According to ωB97M-V//ωB97X-D3(BJ), the gas-phase dissociative electron attachment e⁻ + C6H5Cl → Ph + Cl⁻ (parent molecule: chlorobenzene) (remark: not checked against measurements) has a thermodynamic threshold energy at 0 K of 0.62 eV.

According to B2GP-PLYP-D3(BJ)//ωB97X-D3(BJ), the gas-phase dissociative ionization e⁻ + BFBr → BF⁺ + Br + 2 e⁻ (remark: not checked against measurements) has a thermodynamic threshold energy at 0 K of 13.00 eV.

According to PBE0-D3(BJ)//ωB97X-D3(BJ), the gas-phase dissociative ionization e⁻ + Ge(O)Me → GeO + CH3⁺ + 2 e⁻ (remark: not checked against measurements) has a thermodynamic threshold energy at 0 K of 10.69 eV.

At the B2GP-PLYP-D3(BJ)//ωB97X-D3(BJ) level, the EI fragmentation of gaseous Rh(SiH$_3$) to Rh⁺ (Rh(SiH$_3$) + e⁻ → Rh⁺ + SiH$_3$ + 2e⁻) (remark: not checked against measurements; an atom's spin-orbit lowering may be too small) shows a thermodynamic threshold energy at 0 K of 10.23 eV.

According to ωB97M-V//ωB97X-D3(BJ), the gas-phase ion-pair formation e⁻ + IrCp(CO)(py) → IrCp(py)⁻ (rearranged) + CO⁺ + e⁻ (py: pyridine) (remark: not checked against measurements) has a thermodynamic threshold energy at 0 K of 15.30 eV.

According to ωB97M-V//ωB97X-D3(BJ), the gas-phase dissociative electron attachment e⁻ + AlMe(SH) → Al(SH)⁻ + CH3 (remark: not checked against measurements) has a thermodynamic threshold energy at 0 K of 1.42 eV.

According to PBE0-D3(BJ)//ωB97X-D3(BJ), the electron-impact fragmentation of Hf(SiCl$_3$)Cl$_3$ gas into the positive ion HfCl$_3$⁺ and the negative ion SiCl$_3$⁻ (remark: not checked against measurements) has a thermodynamic threshold energy at 0 K of 7.68 eV.

At the B2GP-PLYP-D3(BJ)//ωB97X-D3(BJ) level, the gas-phase dissociative ionization e⁻ + BCl2(StBu) → BCl(StBu)⁺ + Cl + 2 e⁻ (remark: not checked against measurements) shows a thermodynamic threshold energy at 0 K of 11.27 eV.

At the CCSD(T)//ωB97X-D3(BJ) level, ion-pair production in the gas phase (e + RuF3(NH2) → NH2⁺ + RuF3⁻ + e) (remark: not checked against measurements; a ground state's spin is unsure) shows a thermodynamic threshold energy at 0 K of 10.51 eV.

At the B2GP-PLYP-D3(BJ)//ωB97X-D3(BJ) level, the reaction SO(OH)$_2$(g) + e⁻ → SO(OH)(g) + OH⁺(g) + 2e⁻ (parent molecule: sulfurous acid) (remark: not checked against measurements) shows a thermodynamic threshold energy at 0 K of 15.95 eV.

According to PBE0-D3(BJ)//ωB97X-D3(BJ), the gas-phase reaction e + ReCl$_4$ → ReCl$_3$ + Cl⁺ + 2e (remark: not checked against measurements) has a thermodynamic threshold energy at 0 K of 16.25 eV.

According to B2GP-PLYP-D3(BJ)//ωB97X-D3(BJ), the gas-phase dissociative electron attachment e⁻ + WF5(NEt2) → WF4(NEt2)⁻ + F (remark: not checked against measurements) has a thermodynamic threshold energy at 0 K of 3.22 eV.

According to ωB97M-V//ωB97X-D3(BJ), the gas-phase reaction e + HOCl → ClO + H⁺ + 2e (remark: not checked against measurements) has a thermodynamic threshold energy at 0 K of 17.43 eV.

At the CCSD(T)//ωB97X-D3(BJ) level, the gas-phase reaction e + RhO(OH)$_2$ → Rh(OH)$_2$ + O⁺ + 2e (remark: not checked against measurements; a large triples correction) shows a thermodynamic threshold energy at 0 K of 17.57 eV.

At the PBE0-D3(BJ)//ωB97X-D3(BJ) level, the gas-phase ion-pair formation e⁻ + Ti(C5Me5)(OMe) → Ti(OMe)⁺ + C5Me5⁻ + e⁻ (remark: not checked against measurements) shows a thermodynamic threshold energy at 0 K of 9.17 eV.

According to PBE0-D3(BJ)//ωB97X-D3(BJ), the gas-phase dissociative ionization e⁻ + NbOBr2 → NbOBr⁺ + Br + 2 e⁻ (remark: not checked against measurements) has a thermodynamic threshold energy at 0 K of 11.97 eV.